Computed values

Crystal; Symmetry; Case; Method; Remark; Result
BPSG with an atomic ratio B:P:Si = 3:2:14 (modeled as Si28B6P4O75); -; reaction P-O + H2 → P-H + H-O of one molecule with one P-O bond, at one 1.57 Å bond picked for a low product, with the attacked P bonded to 4 O, and the leaving O to 1 P and 1 Si at an angle of 163° to the bond; PBE0-D3(BJ) on r²SCAN+rVV10 geometries; "the glass is a bond-switching model; the highest of 2 saddles; the H passes by way of another atom; a higher saddle may lie on the way"; theoretical zone-center band gap of the transition-state supercell 6.06 eV
amorphous InGaZnO4 cooled from the melt at 3 K/ps; -; Ga atom (bonded to 4 O at 1.78 to 1.91 Å), defect-free, quenched sample 8; LAK on r²SCAN geometries; "such values missed their lab check; a learned potential made the glass"; C_Q (e²qQ/h) of ⁷¹Ga -20.3 MHz
pristine Co(0001); -; "surface Co atom (bonded to H and 9 Co, and to S of the adsorbate; 0.1 Å above the adsorbate-free surface's top heavy atom) beside reacted BuSH (split into C4H9S (on Co) and H (on Co)), coverage 1.19 per nm²"; r²SCAN on r²SCAN+rVV10 geometries; other products may be lower; "ground-state QTAIM charge of Co 0.16 e; Bader charge of Co with the core hole (hole charge included) 0.04 e; spin magnetic moment localised on the cobalt site in the ground state (GS) 1.67 μB; m_spin at the Co site (core hole present) 0.40 μB"
perovskite BaTiO3:Ca (3 Ca_Ba per 8 f.u.); -; one quasi-random cell, stress-free, space group Pmm2, pseudocubic axes a ≤ b ≤ c; GGA-PBEsol; "not checked against measurements; the perovskite cell's tilts and polarity may come from its cation order"; average bond angle at anions shared by neighboring octahedra 170.3 °
In dangling bond (backed by two As and one O) with added OH near the interface of HfO2 on In-terminated InAs(001); -; 0.2 Å into the InAs from interface 1, the upper cation-terminated (001) face of InAs against HfO2; HSE; "one site in one model; shallow levels aren't counted; a lower structure may be missing; the passivant also bonds to other atoms; a nearby site is lower; a lower state of another sort isn't counted"; q (E_VBM ≤ E_F ≤ E_CBM, InAs) 0.00 e
RhCl* on O-precovered Rh(111), 7.9 O nm⁻²; -; 1.01 nm² cell; optB88-vdW//rev-vdW-DF2; "the same calculation in rev-vdW-DF2 missed its lab check on clean surfaces; the layer rearranges into a higher form than its reference, and a lower one may exist; the search may have missed a lower arrangement of the layer"; "formation energy (reference species: Rh(s), HCl(g), H2(g)) 0.87 eV; adsorption energy relative to that on the clean surface (positive = destabilized) 0.74 eV"
intermediate of the gas-phase reaction Al(CH3CH(CH3)O)(CH3)2 + Si(NH2)(OSiH3)3 → Al(CH3)2(NH2) + Si(OSiH3)3(OCH(CH3)2); -; "singlet, with both the old and the new bonds; second reactant: a molecular model of an amino group on oxide; surface modeled: silicon oxynitride"; ωB97X-D3(BJ); -; "entropy with respect to the infinitely separated reactants (298 K, 1 bar) -273.8 J/(mol K); net Hirshfeld charge on the first reactant moiety 0.12 e"
one Zn atom on a perfect GaSe monolayer without a substrate; -; -; HSE06+rVV10 on r²SCAN+rVV10 geometries; not checked against measurements; energy barrier for passing through the monolayer from the landing site 2.09 eV
Ru on the Al site at the coincidence interface between RuAl(110) and Ta-terminated TaN(0001) in the WC structure; -; one antisite atom per 1.51 nm², matched at 6:10 surface cells, rotated by 24.7°, TaN strained by 1.6% and -0.5%; r²SCAN; "not checked against measurements; an idealized interface, with no sites tried inside the TaN; the host has moments that may be an artifact; may not be fully relaxed; the conductor would break within itself first"; free-surface segregation energy from a substitutional site in bulk RuAl (negative if bound) (antisite atom on the TaN fracture surface) 0.80 eV
gas-phase reaction Ti(tBu)(NMe2)3 → Ti(NMe2)3 + tBu; -; -; ωB97M(2)//PBE0-D3(BJ); -; bond dissociation enthalpy at 298 K 237.0 kJ/mol
free-standing α-Al2O3 in the corundum structure (R-3c, (01-12) slab, thickness = 8 cation layers); -; indexed on a 4.8 × 4.8 × 13.0 Å cell, with 1 × (O replaced by NH) on each face per 24 Å² cell; r²SCAN+rVV10; not checked against measurements; "eff. coordination no., cation layer 1 from the surface, avg. of both faces 4.8; eff. coordination no., cation layer 2 from the surface, avg. of both faces 5.8; eff. coordination no., cation layer 3 from the surface, avg. of both faces 5.8; eff. coordination no., cation layer 4 from the surface, avg. of both faces 5.8"
a shorted capacitor of wurtzite Al0.67Sc0.33N (0001) between Pt(111) electrodes; -; 8 cation planes thick, ordered alloy with zigzag chains of the rarer cation, fcc Pt strained to fit the film, abrupt single-domain model, with 1/3 H added for each outermost cation at its top interface, polarized toward the top interface; spin-polarized r²SCAN+rVV10 on geometries relaxed without spin; "not checked against measurements; includes any change in the interface's reconstruction"; energy change from the stoichiometric interface (relative to H2 at 0 K, uncorrected) -0.18 eV per H added
a-HfO2 with a surface OH coverage of 6.7 per nm²; -; "reaction O-H* + Hf(MeCp)2Me(OMe) → O-Hf(MeCp)2(OMe)* + CH4 (Hf(MeCp)2Me(OMe) = methoxo(methyl)bis(methylcyclopentadienyl)hafnium) at a full inhibitor layer of (dimethylamino)trimethylsilane (bound by SiMe3(NMe2) + H* → SiC3H9* + C2H7N; 2.5 per nm²), less one molecule per cell,, 1.19 nm² cell, gas at 10 Pa"; transition-state theory on rev-vdW-DF2//r²SCAN+rVV10; "not checked against measurements; a spectator ligand has slipped on or left its metal; an unconfirmed saddle; one patch of a glass that a learned potential made; the separated products may be too high; with estimated vibrations"; "log10 of the net rate per site in s⁻¹ at 150 °C, for this reaction in the absence of competing ones -11.5; log10 of the net rate per site in s⁻¹ at 250 °C, for this reaction in the absence of competing ones -10.2; log10 of the net rate per site in s⁻¹ at 350 °C, for this reaction in the absence of competing ones -9.2"
C2H2 adsorbate on γ-phase TiAl(110) with Al termination; -; -; rev-vdW-DF2; -; "zero-point energy change on adsorption (ΔZPE) 0.05 eV; net charge of the adsorbed species by Bader analysis -2.29 e; work function change upon adsorption at one adsorbate per 1.37 nm² -0.24 eV; highest harmonic vibrational frequency of the adsorbate 2959 cm⁻¹"
180° ferroelectric domain wall on (110) in tetragonal PbTiO3; -; held at its room-temperature lattice; HSE06 on r²SCAN+rVV10 geometries; not checked against measurements; "theoretical energy gap (of a single domain, on the supercell's k-mesh) 2.91 eV; theoretical energy gap (with the walls, on the supercell's k-mesh) 2.91 eV; upward shift of the valence band top from its single-domain position -0.04 eV; conduction band edge relative to a single domain's -0.04 eV"
isolated Zr⁰–Ba⁰ atom pair; -; lowest electronic state found; scalar-relativistic r²SCAN; -; "HOMO eigenvalue at an interatomic distance of 0.8 Å -3.56 eV; HOMO eigenvalue at an interatomic distance of 0.9 Å -2.93 eV; HOMO eigenvalue at an interatomic distance of 1 Å -3.50 eV; HOMO eigenvalue at an interatomic distance of 1.1 Å -3.65 eV; HOMO eigenvalue at an interatomic distance of 1.2 Å -4.23 eV; HOMO eigenvalue at an interatomic distance of 1.3 Å -3.86 eV"
amorphous oxide with a metal composition of In:Ga:Zn = 5:1:3; -; O atom (bonded to 1 In, 1 Ga and 1 Zn at 1.83 to 2.15 Å), defect-free, quenched sample 3; r²SCAN; "such values missed their lab check; a learned potential made the glass"; "¹⁷O quadrupole coupling constant (C_Q) 3.32 MHz; quadrupole asymmetry parameter η 0.72"
bare Ru(0001) surface; -; "reaction [C2H3O2]* + Ru(C6H6)(chd) → [C2H3O2]Ru(C6H6)* + chd (Ru(C6H6)(chd) = (benzene)(1,3-cyclohexadiene)ruthenium) at a full inhibitor layer of acetic acid (bound by AcOH → C2H3O2* + ½ H2; 7.6 per nm²), less one molecule per cell,, 1.57 nm² cell"; rev-vdW-DF2//r²SCAN+rVV10; not checked against measurements; ΔE_rxn (separated reactants → separated products) 2.66 eV
the gas-phase dissociative ionization e⁻ + GaMe2(SiCl3) → GaMe(SiCl3)⁺ + CH3 + 2 e⁻; -; -; B2GP-PLYP-D3(BJ)//ωB97X-D3(BJ); not checked against measurements; thermochemical onset at 0 K 9.51 eV
dissociation of adsorbed SiH2I2 into adsorbed SiH2I and I on Ni/Si-terminated NiSi(111) at a preadsorbed Si coverage of 2.6 nm⁻²; -; 1.16 nm² cell; harmonic transition-state theory on RPBE//rev-vdW-DF2; the reactant is unbound in this method, so this means little; "log10 of the forward rate constant in s⁻¹ at 200 °C 7.6; log10 of the forward rate constant in s⁻¹ at 300 °C 8.4; log10 of the forward rate constant in s⁻¹ at 400 °C 9.0"
zinc-blende Ge0.5Si0.5; -; Re_{Ge} center, ordered model, charge -1, no free-carrier scattering; PBEsol (partly with r²SCAN force constants) + T-matrix and Boltzmann transport; "the same calculation in r2SCAN missed its lab check on dopants that give free carriers; the real, disordered material conducts heat much less well"; "lattice contribution to the thermal conductivity at room temperature with 1 × 10¹⁷ defects per cm³ 108 W/(m·K); lattice thermal conductivity κ_L (300 K, 1e18 defects/cm³) 104 W/(m·K); 300 K lattice thermal conductivity at a defect density of 1E19 cm-3 81.9 W/(m·K); lattice thermal conductivity κ_L (300 K, 1e20 defects/cm³) 43.2 W/(m·K); lattice thermal conductivity at room temperature for a defect concentration of 1 × 10²¹ cm⁻³ 15.5 W/(m·K)"
amorphous oxide with a metal composition of In:Ga:Zn = 4:1:1; -; "O atom (bonded to 2 In, 1 Ga and 1 Zn; 3.74 Å from the defect) at interstitial H (charge -1; as H on metal; nearest metals In at 1.8 Å, In at 2.5 Å, In at 2.9 Å, Zn at 3.3 Å and Zn at 3.5 Å)"; r²SCAN; "not checked against measurements; a learned potential made the glass; usually not the lowest form at this charge; includes a lasting rearrangement of the glass; without the cell's charged background, about 0.2 eV higher per unit of positive charge; with the core hole its sign may differ"; "initial-state ΔBE(O 1s) vs. the O mean in the defect-free film -0.07 eV; O 1s BE shift (initial state only, same atom, defective minus pristine) -0.21 eV"
4H-SiC (P63mc) with B on 1.56% of the C sites (7.6×10²⁰ cm⁻³); -; periodic array of neutral dopants, site beside 4 Si (quasi-cubic), at the undoped r2SCAN lattice, site symmetry 3m, no spin-orbit coupling; TASK on r²SCAN geometries; "not checked against measurements; another form is close in energy, and other methods may prefer it; its carriers are neither clearly free nor bound"; "change in CBM energy due to doping, with the host atom cores as reference 0.049 eV; fraction of spectral weight preserved at the conduction band edge 99 %; boron character of the conduction band edge 0.6 %; spin splitting at the bottom of the conduction band (E_minority − E_majority) 0.003 eV"
N on O's site in a stack of orthorhombic Hf0.5Zr0.5O2 between TiN(111) electrodes; -; 1.4 Å from the electrode's outer plane at interface 2, at a site bonded to 2 Hf + 3 Ti, 6.3×10¹³ per cm²; HSE; "one site in one model; run without spin"; "number of electrons transferred from the defect to the electrode (Bader) -0.18; net Bader charge of the N atom -1.88 e"
a (101) superlattice of rutile TiO2 and SiO2; -; 1 and 3 cation planes in turn, stress-free, space group P21, the ideal rutile cell's axes; GGA-PBEsol; "not checked against measurements; functionals disagree on how polar it is; undoped rutile TiO2 comes out much too soft"; "average polar shift of Ti in the a direction 0.000 Å; mean Ti polar displacement ⟨u_b⟩ 0.113 Å; average polar displacement of Ti along c 0.000 Å"
amorphous In-Zn oxide (In:Zn = 1:2); -; O atom (bonded to 1 In and 2 Zn at 1.84 to 2.05 Å), defect-free, quenched sample 1; r²SCAN; "such values missed their lab check; a learned potential made the glass"; "¹⁷O quadrupole coupling constant (C_Q) 4.78 MHz; quadrupole asymmetry parameter η 0.44"
fluorine interstitial in the subsurface region of NiSi2(111) (Si-terminated); -; 2.0 F atoms/nm², most stable site up to 2.58 Å deep; BEEF-vdW on rescaled rev-vdW-DF2 geometries; the same calculation in rev-vdW-DF2 missed its lab check on pure metals; "ΔE_abs(F) vs. HF(g) − ½ H2(g) (< 0 exothermic) 2.15 eV; relative energy vs. surface F 3.67 eV"
cassiterite (tin dioxide); -; Hf_{Sn} center, neutral, 1e20 defects/cm³, averaged over directions; PBEsol (partly with r²SCAN force constants) + T-matrix and Boltzmann transport; the same calculation in r2SCAN missed its lab check; "relative decrease in lattice thermal conductivity κ_L at room temperature 17 %; thermal resistivity increment ΔW (300 K) 5.5 m K/kW"
hydroxylated tetragonal SrTiO3(001), SrO-ended, with 3.3 OH that bridge two Sr and 3.3 lattice OH per nm²; -; "surface O atom (bonded to H and 2 Sr; accepting an H bond from O; level with the surface's top heavy atom; one of 4 alike)"; r²SCAN+rVV10; "the real surface's full reconstruction is left out; the surface is metastable, as it has a lower form"; "bond distance R(O–H) 0.96 Å; bond distance R(O–Sr) 2.54 Å; accepted H-bond length (H···acceptor, O donor) 1.55 Å"
bixbyite scandium oxide; -; N_{O}-H_{i} associate, charge 0, C1 symmetry; PBEsol at r²SCAN's lattice; -; "H–N bond length at the defect 1.045 Å; d(H···O) from the defect H to the closest acceptor it faces 1.892 Å"
MoN; Pnma; Al migration by the vacancy mechanism, on Mo's site, paired with a vacancy of Mo, axes b < c < a; r²SCAN; "not checked against measurements; the perfect host can distort, which makes this less sure; a structure wasn't relaxed in its final electronic state; activation energies built on it missed their lab check"; "energy barrier for migration parallel to [010] 2.77 eV; upper limit of the migration energy within the (100) plane 2.88 eV; E_m (3D), upper bound 3.39 eV; E_saddle,max (solute hops) − E_min (solute–vacancy pair) 1.57 eV"
amorphous oxide of Ga and Zn in the atomic ratio 1:1; -; "O atom (bonded to 1 Ga and 3 Zn; 3.46 Å from the defect) at an O vacancy holding one H (charge -1; as H on metal; the missing O was bonded to 1 Ga and 3 Zn; nearest metals Ga at 1.5 Å, Zn at 1.7 Å, Zn at 1.8 Å, Zn at 2.0 Å and Ga at 3.3 Å)"; r²SCAN; "such values missed their lab check; a learned potential made the glass; metals trap two of the electrons, and in HSE06 such forms are almost never as stable as charge +1"; "¹⁷O quadrupole coupling constant (C_Q) -3.04 MHz; quadrupole asymmetry parameter η 0.79"